First-principles data

Formula  Symmetry  System  Functional  Remark  Result
pyrope (Mg₃Al₂Si₃O₁₂)  -  aluminum on the silicon site (Al_Si)  hybrid DFT (HSE06)  further charges may be stable  (+/0) level relative to the valence band maximum 0.35 eV; (+/0) level's depth below the conduction band minimum 6.70 eV; (0/-) level relative to the valence band maximum 0.89 eV; (0/-) level's depth below the conduction band minimum 6.16 eV
4H-SiC  P63mc  K on Si's site, site 2a at 0 0 0  r²SCAN with HSE06 band edges  -  (+/0) level relative to the valence band maximum 1.27 eV; (+/0) level's depth below the conduction band minimum 1.87 eV; (0/-) level relative to the valence band maximum 1.88 eV; (0/-) level's depth below the conduction band minimum 1.26 eV; (-/2-) level relative to the valence band maximum 2.23 eV; (-/2-) level's depth below the conduction band minimum 0.91 eV
X2-Y₂SiO₅  C2/c, No. 15  zirconium incorporated on the yttrium sublattice (Zr_Y), 8f lattice site located at 0.14, 0.12, 0.84  hybrid DFT (HSE06)  -  (+/0) level relative to the valence band maximum 5.43 eV; (+/0) level's depth below the conduction band minimum 1.07 eV; (0/-) level relative to the valence band maximum 6.15 eV; (0/-) level's depth below the conduction band minimum 0.35 eV
Y6WO12  R-3  Zr on Y's site  hybrid DFT (HSE06)  further charges may be stable  (+/0) level relative to the valence band maximum 3.55 eV; (+/0) level's depth below the conduction band minimum 0.98 eV
Zn3BeSe4  I-42m  V on Zn's site, site 4d at 0 0.5 0.25  r²SCAN with HSE06 band edges  -  (+/0) level relative to the valence band maximum 1.49 eV; (+/0) level's depth below the conduction band minimum 1.49 eV
V2Te2O9  P21/c  N on O's site, site 4e at 0.19 0.64 0.95  r²SCAN with HSE06 band edges  -  (3+/2+) level relative to the valence band maximum 1.09 eV; (3+/2+) level's depth below the conduction band minimum 2.15 eV
Cd₇ZnTe₈  F4̄3m, No. 216  tellurium on the zinc site (Te_Zn)  hybrid DFT (HSE06)  further charges may be stable  (2+/+) level relative to the valence band maximum 0.09 eV; (2+/+) level's depth below the conduction band minimum 1.52 eV; (+/0) level relative to the valence band maximum 0.39 eV; (+/0) level's depth below the conduction band minimum 1.22 eV; (0/2-) level relative to the valence band maximum 1.38 eV; (0/2-) level's depth below the conduction band minimum 0.23 eV
Ca₃Al₂P₄  C2/c, No. 15  lithium incorporated on the calcium sublattice (Li_Ca), 8f lattice site located at 0.12, 0.37, 0.97  r²SCAN with HSE06 band edges  -  (0/-) level relative to the valence band maximum 0.02 eV; (0/-) level's depth below the conduction band minimum 1.91 eV
MgAl2Se4  R-3m  Si on Al's site  DD-RSH-CAM  -  (+/-) level relative to the valence band maximum 1.64 eV; (+/-) level's depth below the conduction band minimum 1.05 eV
příbramite (CuSbSe2)  Pnma  Cr on Cu's site  r²SCAN+rVV10 with HSE06 band edges  -  (+/0) level relative to the valence band maximum 0.65 eV; (+/0) level's depth below the conduction band minimum 0.56 eV
RuGa₂  Fddd, No. 70  silicon incorporated on the gallium sublattice (Si_Ga)  r²SCAN with HSE06 band edges  -  (+/0) level relative to the valence band maximum 0.58 eV; (+/0) level's depth below the conduction band minimum 0.01 eV
Cs₄Mg₃H₁₀  Cmce, No. 64  copper interstitial (Cuᵢ)  hybrid DFT (HSE06)  further charges may be stable  (3+/2+) level relative to the valence band maximum 0.80 eV; (3+/2+) level's depth below the conduction band minimum 3.47 eV; (2+/+) level relative to the valence band maximum 0.99 eV; (2+/+) level's depth below the conduction band minimum 3.28 eV; (+/0) level relative to the valence band maximum 3.17 eV; (+/0) level's depth below the conduction band minimum 1.10 eV
BaTa₂O₆  P3̄1m, No. 162  fluorine incorporated on the oxygen sublattice (F_O)  r²SCAN with HSE06 band edges  -  (+/0) level relative to the valence band maximum 4.71 eV; (+/0) level's depth below the conduction band minimum 1.22 eV; (0/-) level relative to the valence band maximum 4.76 eV; (0/-) level's depth below the conduction band minimum 1.18 eV
Ca₂Ge₃O₈  C2/m, No. 12  hydrogen interstitial (Hᵢ)  r²SCAN with HSE06 band edges  further charges may be stable  (+/-) level relative to the valence band maximum 4.26 eV; (+/-) level's depth below the conduction band minimum 0.80 eV
monoclinic ZrO2  P21/c  Ga on Zr's site next to Y on Zr's site  DFT (r2SCAN)  the host may rearrange around Ga_Zr–Y_Zr(0)  (0/2-) level relative to the valence band maximum 0.64 eV
baghdadite (Ca₃ZrSi₂O₉)  -  nitrogen incorporated on the oxygen sublattice (N_O), 4e Wyckoff site, (x, y, z) = (0.38, 0.61, 0.73)  hybrid DFT (HSE06)  -  (+/0) level relative to the valence band maximum 0.93 eV; (+/0) level's depth below the conduction band minimum 5.40 eV; (0/-) level relative to the valence band maximum 2.13 eV; (0/-) level's depth below the conduction band minimum 4.21 eV
SrBiO3  P21/c  F on O's site, site 4e at 0.34 0.04 0.24  r²SCAN with HSE06 band edges  further charges may be stable  (+/-) level relative to the valence band maximum 0.83 eV; (+/-) level's depth below the conduction band minimum 0.36 eV
SrCa₂BiN  P4/mmm, No. 123  strontium vacancy (V_Sr)  r²SCAN+rVV10 with HSE06 band edges  further charges may be stable  (0/-) level relative to the valence band maximum 0.00 eV; (0/-) level's depth below the conduction band minimum 0.83 eV; (-/2-) level relative to the valence band maximum 0.02 eV; (-/2-) level's depth below the conduction band minimum 0.81 eV
Ba₃Te₂O₉  P6₃/mmc, No. 194  antimony incorporated on the tellurium sublattice (Sb_Te)  r²SCAN with HSE06 band edges  further charges may be stable  (0/-) level relative to the valence band maximum 1.31 eV; (0/-) level's depth below the conduction band minimum 3.18 eV
C  Fd-3m  B on C's site next to interstitial H  hybrid DFT (HSE06)  -  (0/-) level relative to the valence band maximum 4.22 eV; (0/-) level's depth below the conduction band minimum 1.09 eV; (-/2-) level relative to the valence band maximum 5.02 eV; (-/2-) level's depth below the conduction band minimum 0.28 eV
Ti3GeO8  C222  Ti vacancy, site 4k at 0.25 0.25 0.75  r²SCAN with HSE06 band edges  -  (+/0) level relative to the valence band maximum 1.17 eV; (+/0) level's depth below the conduction band minimum 2.79 eV; (0/4-) level relative to the valence band maximum 1.78 eV; (0/4-) level's depth below the conduction band minimum 2.19 eV
BaSiN₂  Cmce, No. 64  native silicon interstitial (Siᵢ)  hybrid DFT (HSE06)  further charges may be stable  (4+/3+) level relative to the valence band maximum 0.44 eV; (4+/3+) level's depth below the conduction band minimum 3.69 eV; (3+/2+) level relative to the valence band maximum 0.81 eV; (3+/2+) level's depth below the conduction band minimum 3.31 eV; (2+/+) level relative to the valence band maximum 1.41 eV; (2+/+) level's depth below the conduction band minimum 2.71 eV
CdSnSbP  Cc  In on Cd's site  hybrid DFT (HSE06)  -  (+/0) level relative to the valence band maximum 0.59 eV; (+/0) level's depth below the conduction band minimum 0.00 eV
BiGaTe  Cm, No. 8  bromine incorporated on the tellurium sublattice (Br_Te), 2a site at (0.25, 0, 0.68)  hybrid DFT (HSE06)  further charges may be stable  (+/-) level relative to the valence band maximum 1.40 eV; (+/-) level's depth below the conduction band minimum 0.10 eV